Calculated properties

r2SCAN+SOC predicts that the (100) surface of MgAg3ZnGa in P21/m (7.4 Å film) (remark: doubtful: it includes the strain energy of another functional's geometry) has a surface energy of 0.96 J/m2.

PET-MAD-S 1.6 (machine-learned potential) predicts that neutral B_i in Al3Ta5 in Fmmm, No. 69 (32-atom cell, Al-rich) has a formation energy of 0.27 eV.

DFT (LDA) gives InTi3(111) surface in Pm-3m, No. 221 (11.9 Å film) a density of states within about 0.2 eV of the Fermi level of 1.633 states/eV per atom.

DFT-PBEsol predicts that Co3FeGa2(101) surface in P4/mmm, No. 123 (10.8 Å film) has a density of states within about 0.2 eV of the Fermi level of 0.577 states/eV per atom, a spin polarisation near the Fermi level of -13.04 % and a largest spin moment on one atom of 2.778 μB.

DFT (LDA) predicts that neutral Ga_Sb (site 7 of 7) in GaIn6Sb7 in P1, No. 1 (28-atom cell, from the pure elements) (remark: doubtful: it includes the strain energy of another functional's geometry) has a formation energy of 1.40 eV.

DFT-r2SCAN predicts that neutral B_i in Hf5Ru6Sn in Immm, No. 71 (24-atom cell, from the pure elements) has a formation energy of 1.84 eV.

HISS predicts that a (110) thin film of Cl6Cs2FeLi (about 14 Å thick, with F for the outermost Cl) has an ionization potential of 8.06 eV.

r2SCAN+SOC gives neutral V_Ti in O6Sr2TaTi in Fm-3m, No. 225 (40-atom cell) a density of states within about 0.4 eV of the Fermi level of 0.000 states/eV per atom.

DFT-PBEsol gives AsNdORu in P4/nmm, No. 129 a magnetic moment of 0.76 μB/atom.

optB88-vdW predicts that AlHf5Sn2 in C2/c, No. 15 has a density of states within about 0.4 eV of the Fermi level of 0.847 states/eV per atom.

SevenNet-l3i5 (machine-learned potential) predicts that Si6TiV2(001) surface in C222, No. 21 (12.8 Å film) has a surface energy of 1.94 J/m2.

DFT-HSE06 predicts that Zn3CdGa2N2O4 in P1 has a mean distance from Cd to its 4 nearest neighbours of 2.217 Å.

HSE06+D3(BJ) predicts that Hf3S2SeTe3 in P31m has a theoretical widest gap near the Fermi level of 0.319 eV and a theoretical gap between filled and empty levels of 0.319 eV.

DFT-HSE06 gives PtSi2Zr in Cmcm, No. 63 a density of states within about 0.2 eV of the Fermi level of 0.150 states/eV per atom.

SevenNet-l3i5 (machine-learned potential) gives CaIn2Ni2 in I4/mmm, No. 139 a formation energy of -0.20 eV/atom.

rVV10 predicts that PtS5Sn3Te3 in Cm, No. 8 has a density of states within about 0.4 eV of the Fermi level of 0.237 states/eV per atom.

DFT-PBEsol predicts that neutral V_Si (site 5 of 7) in Si in P2221, No. 17 (72-atom cell, from the pure elements) has a formation energy of 3.35 eV.

HSEsol predicts that C3NbRu2Ta in P-1, No. 2 (remark: doubtful: it includes the strain energy of another functional's geometry) has an energy of mixing from Ru2Ta2C3 and Ru2Nb2C3 in the C2/m structure of -0.820 meV/atom.

DFT-PBEsol predicts that Pt substituting for Fe in MnFeIrAl in R3m (1 in 8) (remark: doubtful) has a density of states within about 0.4 eV of the Fermi level of 0.685 states/eV per atom, a spin polarisation near the Fermi level of 3.63 %, a net spin moment of the cell of 0.197 μB and a largest spin moment on one atom of 2.954 μB.

DFT (LDA) gives Al7Ca3Cu2(100) surface in C2/m, No. 12 (13.5 Å film) a theoretical band gap of 0.00 eV.

PET-MAD-S 1.6 (machine-learned potential) predicts that GaMoTa2 in P4/mmm, No. 123 has a shear modulus (Hill average) of 64.93 GPa, a Young's modulus (Hill average) of 172.3 GPa, an elastic constant C11 of 226.5 GPa, an elastic constant C12 of 125.5 GPa, an elastic constant C13 of 126.8 GPa and an elastic constant C33 of 291.9 GPa.

DFT-PBEsol gives Au5Ba2Pt5 in Pmmm, No. 47 a bulk modulus of 140 GPa.

DFT (LDA) predicts that Al2AsGa2P3(11-20) surface in P3m1, No. 156 (5.8 Å film) (remark: doubtful: it includes the strain energy of another functional's geometry) has a surface energy of 0.94 J/m2.

r2SCAN+rVV10 gives a neutral O vacancy (next to 4 La) in La6ZrO12 in R-3 (38-atom cell, from the pure elements) a formation energy of -0.49 eV.

r2SCAN+rVV10 predicts that Zn_Mo in 2H-MoS2 (1 in 18) has a net spin moment of the cell of 2 μB and a largest spin moment on one atom of 0.223 μB.

DFT-PBEsol predicts that Cu_Rh in Pd13Rh2 in P-1, No. 2 (1 in 4) has a lattice constant a of 4.723 Å, a lattice constant b of 6.102 Å, a lattice constant c of 8.183 Å, a mean distance from the doped site to its 12 nearest neighbours of 2.700 Å and a change in volume per atom of -0.397 %.

MGGAC gives Pt2Te in C2/m a density of states within about 0.4 eV of the Fermi level of 0.417 states/eV per atom.

DFT-PBEsol gives a neutral Ru vacancy in Sc3Ru2Ir in P4/mmm (24-atom cell) a density of states within about 0.4 eV of the Fermi level of 0.581 states/eV per atom.

rev-vdW-DF2 gives YAsS4 in P-1 (remark: doubtful) a hole mass (harmonic mean over directions) of 1.601 m_e.

vdW-DF3-opt1 predicts that Cl6NbRb2 in Fm-3m, No. 225 has a density of states within about 0.4 eV of the Fermi level of 0.755 states/eV per atom.

DFT-r2SCAN predicts that InN3Sc2(001) surface in Cmcm, No. 63 (4.5 Å film) has an electron affinity of 2.38 eV.

DFT-PBEsol gives Cu2Y3Zn4(001) surface in C2/m, No. 12 (7.6 Å film) a density of states within about 0.2 eV of the Fermi level of 0.959 states/eV per atom.